DFT results

Ni(CH2CHCH2)Cp adsorbed on Al/Ni-terminated NiAl(110)
functional: rev-vdW-DF2
remark: this method missed its lab check on binding energies
harmonic free energy of adsorption at 10 Pa (200 °C): 0.66 eV
harmonic free energy of adsorption at 10 Pa (300 °C): 0.91 eV
harmonic free energy of adsorption at 10 Pa (400 °C): 1.15 eV

(101) face of α-cristobalite (SiO2) bearing 4.9 NH2 per square nanometre, reaction N-H* + SiCl4 → N-SiCl3* + HCl (first ligand exchange), simulation cell of area 1.63 nm²
functional: transition-state theory on rev-vdW-DF2//r2SCAN+rVV10
remark: r2SCAN+rVV10 missed its lab check on barriers; the surface is metastable, as it has a lower form
log10 of the rate constant of crossing the barrier in s⁻¹ (from the adsorbed state, 300 °C): 10.7
log10 of the rate constant of crossing the barrier in s⁻¹ (from the adsorbed state, 400 °C): 11.0

Al substituting for Cu at the metastable form of the coincidence interface of Al-terminated θ-CuAl2(001) with Ta-terminated WC-type TaN(0001), antisite defect on an Cu site 2.8 Å off the interface plane, 1 antisite per 1.08 nm², 3:15 surface-cell ratio, 15° in-plane rotation, TaN under 0.1% and -3.7% strain
functional: r²SCAN
remark: not checked against measurements; an idealized interface, with no sites tried inside the TaN; the clean interface may be only metastable
segregation energy from a substitutional site in bulk CuAl2 (negative if bound): 0.16 eV

freestanding (100) film of orthorhombic TiO2 (brookite, space group Pbca) with a thickness of 3 cation layers, Miller indices referred to a 9.2 × 5.4 × 5.1 Å cell, clean surface
functional: PBEsol on r2SCAN+rVV10 geometries
remark: not checked against measurements; these methods wrongly put other TiO2 phases below rutile
energy relative to the bulk rutile (P42/mnm) phase: 532.9 meV per cation
energy of the crystal that it was cut from relative to the bulk rutile (P42/mnm) phase: -41.9 meV per cation